With r²SCAN, we obtain for LaMgRuIn₃ (space group Pmma, no. 51) a closest La–Ru contact distance of 2.60 Å, a closest Mg–Ru contact distance of 2.69 Å and a closest Ru–In contact distance of 2.85 Å.
Calculations on RbLaTiO₄ (space group P4/nmm, no. 129) with r²SCAN yield an occupation n_4p per Rb atom of 6.0, a Rb 4p-band center vs. VBM (occupied states) of -9.33 eV, an occupation n_5d per La atom of 1.2, a La 5d-band center vs. VBM (occupied states) of -1.97 eV, an occupation n_4f per La atom of 0.2 and a La 4f-band center vs. VBM (occupied states) of -1.13 eV.
With r²SCAN, we obtain for La₄Au₃Al (space group Pmm2, no. 25) a formation energy per atom of -0.74 eV/atom.
Calculations on Y₃MgRu₂ (space group P4/mmm, no. 123) with r²SCAN yield a Ru NQCC (absolute value) of 23.5 MHz and a highest Ru NQR frequency of 7.05 MHz.
Calculations on BaCaNi (space group P2₁/m, no. 11) with r2SCAN+rVV10 yield a Ba 5d PDOS at EF (states/eV/Ba atom) of 0.60, a Ca 3d PDOS at EF (states/eV/Ca atom) of 0.21 and a Ni 3d PDOS at EF (states/eV/Ni atom) of 0.51.
With r2SCAN+rVV10, we obtain for Cs₂Cd₂S₃ (space group C2/m, no. 12) an energy above the hull (EAH) of 29 meV atom⁻¹, a crystal binding energy relative to isolated atoms of 3.02 eV/atom and a calculated density of 4.52 g/cm^3.
Calculations on HgAs₂O₆ (space group P3̄1m, no. 162) with r²SCAN yield an average Bader volume of Hg of 17.8 Å3, an average Bader volume of As of 5.9 Å3 and an average Bader volume of O of 12.3 Å3.
With r²SCAN, we obtain for AgPdTi₂F₁₁ (space group C2/m, no. 12) a magnetization M of 0.00 μB/atom.
With r²SCAN, we obtain for ZrTi5Ru6 (space group Immm) a cell volume per atom of 14.9 Å3/atom.
Calculations on ordered Sr₀.₅Ca₁.₅Ni (space group C2/m, no. 12) with r2SCAN+rVV10 yield a mean net atomic charge of Sr from Bader analysis of 1.02 e, a mean net atomic charge of Ca from Bader analysis of 0.83 e and a mean net atomic charge of Ni from Bader analysis of -1.76 e.
With r²SCAN, we obtain for Mg₆ZnSn (space group Amm2, no. 38) a ρλ along the worst axis of 13.3 ×10⁻¹⁶ Ω m².
With r2SCAN shifted to the HSE06 gap, we obtain for Gd₆PoO₁₂ (space group R3̄, no. 148) a n(0) of 2.06, a high-frequency dielectric constant of 4.24, an index of refraction at 589 nm of 2.13, an optical birefringence (λ → ∞) of 0.011, an optical birefringence at 589 nm of 0.008 and a direct absorption edge (α = 1 μm⁻¹) of 2.78 eV.
With r²SCAN, we obtain for Ba2LaAu6 (space group P6/mmm) a perceptual lightness L* of 72, an a* coordinate in CIELAB color space of -3, a CIELAB b* of 12 and a CIELAB chroma C* of 12.
With r²SCAN, we obtain for Li₄MgGa (space group P6/mmm, no. 191) a formation energy per atom of -0.18 eV/atom.
With r2SCAN+rVV10, we obtain for CaPu₂I₆ (space group C2/m, no. 12) a magnetization M of 0.00 μB/atom.
Calculations on LaTiSi₃ (space group P6₃/mmc, no. 194) with r²SCAN yield an Im ε_inter at ħω = 0.5 eV of 33, an Im ε_inter at ħω = 0.75 eV of 26, an Im ε_inter at ħω = 1 eV of 39, an Im ε_inter at ħω = 1.25 eV of 25, an Im ε_inter at ħω = 1.5 eV of 19 and an Im ε_inter at ħω = 2 eV of 17.
Calculations on InSnTe₂ (space group R3̄m, no. 166) with r2SCAN+rVV10 yield an Im ε_inter at ħω = 3 eV of 18 and an Im ε_inter at ħω = 5 eV of 3.4.
With r2SCAN+rVV10 shifted to the HSE06 gap, we obtain for HgCd₂Cl₆ (space group C2/m, no. 12) a direct absorption edge (α = 1 μm⁻¹) of 4.25 eV, a calculated optical absorption onset relative to Eg of 0.45 eV, a direct absorption edge (α = 10 μm⁻¹) of 4.70 eV, an absorption coefficient at 589 nm from direct transitions of 0.00 per μm and an ideal solar conversion efficiency of a 0.5 micron thick PV cell without phonon-assisted absorption of 0.0 %.
Calculations on ScMg₄Zr (space group Pmmm, no. 47) with r²SCAN yield a 450 nm reflectance of 55 %, a 550 nm reflectance of 65 %, a 633 nm reflectance of 69 % and a 650 nm reflectance of 69 %.
Calculations on Mn₃VBr₈ (space group R3̄m, no. 166) with r2SCAN+U+rVV10 yield a Vzz(Mn) of 0.35 ×10²¹ V/m², a manganese electric field gradient (EFG) asymmetry parameter of 0.29, a Mn NQCC (absolute value) of 2.83 MHz, a highest Mn NQR frequency of 0.834 MHz, a Vzz(V) of -0.108 ×10²¹ V/m² and a vanadium electric field gradient (EFG) asymmetry parameter of 0.00.
Calculations on RbBaPuO4 (space group I4mm) with r²SCAN yield an energy above the hull (EAH) of 0.0 meV atom⁻¹, a crystal binding energy relative to isolated atoms of 5.34 eV/atom, a calculated density of 6.79 g/cm^3 and a SOC-corrected formation energy of -2.896 eV/atom.
Calculations on PtSn4-type IrSn₄ with r²SCAN yield a plasma energy ħω_p of 4.38 eV, an rms electron group velocity at EF of 7.19 ×10⁵ m/s, a product of electrical resistivity ρ and carrier mean free path λ of 19.9 ×10⁻¹⁶ Ω m², a minimum plasma frequency of 3.90 eV, a Drude plasma energy (maximum over directions) of 4.63 eV and a product of bulk resistivity and mean free path (ρ0λ) along the optimal axis of 18.1 ×10⁻¹⁶ Ω m².
Calculations on YAg₃Sc₂Te₆ (space group C2/m, no. 12) with r2SCAN+rVV10 yield a closest Ag–Te contact distance of 2.93 Å, a closest Sc–Te contact distance of 2.94 Å and a closest Y–Te contact distance of 3.07 Å.
Calculations on graphite (carbon) (space group P6₃/mmc, no. 194) with r2SCAN+rVV10 yield a Re εr at 633 nm wavelength of 4.7 and an imaginary permittivity ε″ at 633 nm of 5.8.